Calculated properties

Calculations on a neutral O vacancy (4-fold site) in NaSc2BiO6 (space group R3) (40-atom cell, from the pure elements) with HSE06 (remark: doubtful: it includes the strain energy of another functional's geometry) yield a formation enthalpy of 2.19 eV.

Calculations on neutral Vac_Au (site 3 of 3) in PdAu5In2 (space group Pbam) (32-atom simulation cell, with respect to the elemental phases) with BEEF-vdW (remark: doubtful: it includes the strain energy of another functional's geometry) yield a formation enthalpy of -0.07 eV.

Calculations on a neutral Zr vacancy in ZrTi3Ge2 (space group I4mm) (30-atom cell, from the pure elements) with PET-OMat-S (machine-learned potential) yield a formation enthalpy of 3.85 eV.

Calculations on neutral Vac_Fe in CaFe2Al3 (space group Cmcm) (24-atom simulation cell, with respect to the elemental phases) with SOGGA (remark: doubtful: it includes the strain energy of another functional's geometry) yield a formation enthalpy of 1.77 eV.

With LDA, we obtain for neutral Vac_Si (site 9 of 14) in ordered Sn0.0625Ge0.0625Si0.875 (space group R3m) (48-atom simulation cell, with respect to the elemental phases) (remark: doubtful: it includes the strain energy of another functional's geometry) a formation enthalpy of 3.76 eV.

With r2SCAN, we obtain for a neutral Zr-on-Sc antisite in ScZr4Zn5 (space group P4/mmm) (40-atom cell, from the pure elements) a formation enthalpy of 0.19 eV.

With PBEsol, we obtain for neutral Vac_Nb (site 1 of 2) in HfNb2TiO8 (space group Pm) (24-atom simulation cell, with respect to the elemental phases) a formation enthalpy of 6.31 eV.

With PBEsol, we obtain for a neutral Cu vacancy in ZrCuAl2 (space group P4/mmm) (32-atom cell, from the pure elements) a formation enthalpy of 1.78 eV.

With r2SCAN, we obtain for neutral Vac_Bi in MoBiF6 (space group R-3) (32-atom simulation cell, with respect to the elemental phases) a formation enthalpy of 1.95 eV.

With HSE06, we obtain for neutral Vac_Br (3-fold site) in ordered Cs0.6Li0.4Br (space group Imm2) (30-atom simulation cell, with respect to the elemental phases) (remark: doubtful: it includes the strain energy of another functional's geometry) a formation enthalpy of 4.28 eV.

With HSE06, we obtain for a neutral Mo vacancy in Ta3W4Mo2 (space group P-3m1) (36-atom cell, from the pure elements) (remark: doubtful: it includes the strain energy of another functional's geometry) a formation enthalpy of 5.81 eV.

With LDA, we obtain for a neutral Si vacancy (4-fold site) in Ca2Cu4ZnSi3 (space group P-4m2) (30-atom cell, from the pure elements) (remark: doubtful: it includes the strain energy of another functional's geometry) a formation enthalpy of 2.50 eV.

Calculations on neutral Ni_Al in Hf4NiAl (space group P4/mcc) (24-atom simulation cell, with respect to the elemental phases) with HSE06 (remark: doubtful: it includes the strain energy of another functional's geometry) yield a formation enthalpy of 0.51 eV.

Calculations on a neutral S-on-Te antisite (site 1 of 5) in Ge7S2Te5 (space group Cm) (56-atom cell, from the pure elements) with r2SCAN yield a formation enthalpy of -0.20 eV.

Calculations on a neutral S vacancy (site 4 of 4) in MgCd5S4Te2 (space group P3m1) (36-atom cell, from the pure elements) with PET-OMAD-S (machine-learned potential) yield a formation enthalpy of 2.69 eV.

Calculations on neutral Vac_N in In4NP3 (space group Amm2) (32-atom simulation cell, with respect to the elemental phases) with r2SCAN yield a formation enthalpy of 0.78 eV.

Calculations on neutral Va_S (site 2 of 4) in W3VS4Se4 (space group P3m1) (36-atom simulation cell, with respect to the elemental phases) with PET-OMat-S (machine-learned potential) (remark: doubtful: it includes the strain energy of another functional's geometry) yield a formation enthalpy of 1.83 eV.

With PET-OMat-S (machine-learned potential), we obtain for a neutral P-on-Pd antisite (site 1 of 3) in MgPd3P (space group P-1) (30-atom cell, from the pure elements) a formation enthalpy of 1.32 eV.

Calculations on neutral Va_V (site 1 of 8) in V2IrCoSi2 (space group Pm) (48-atom simulation cell, with respect to the elemental phases) with N12 (remark: doubtful: it includes the strain energy of another functional's geometry) yield a formation enthalpy of 4.55 eV.

Calculations on neutral Mo_Ti in TiMoCo6 (space group Pmm2) (32-atom simulation cell, with respect to the elemental phases) with MACE-MPA-0 (machine-learned potential) yield a formation enthalpy of 0.75 eV.

Calculations on neutral O_i in Ti9ZnIn2 (space group P4/mmm) (24-atom simulation cell, with respect to the elemental phases) with LDA (remark: doubtful: it includes the strain energy of another functional's geometry) yield a formation enthalpy of -6.43 eV.

With r2SCAN, we obtain for neutral Vac_Cd (site 2 of 6) in ordered Cd0.75Zn0.25S (space group Pm) (32-atom simulation cell, with respect to the elemental phases) a formation enthalpy of 4.42 eV.

With PBEsol, we obtain for neutral Sr_i in SrGa6 (space group P4/mmm) (strontium-rich, 28 atoms/cell) (remark: doubtful) a formation enthalpy of 3.14 eV.

With MS-B86bl, we obtain for neutral Vac_Mg (site 2 of 3) in SrMg6Al2 (space group P4/mmm) (72-atom simulation cell, with respect to the elemental phases) (remark: doubtful: it includes the strain energy of another functional's geometry) a formation enthalpy of 0.85 eV.